DFT results

Calculations on Sr2OTe (P4/nmm) with DFT-r2SCAN yield a mean electron effective mass of 0.36 electron masses.
Calculations on Pt₂AuSn₄ (R-3m) with DFT-HSE06 (remark: doubtful: it includes the strain energy of another functional's geometry) yield a formation energy of -0.48 eV per atom.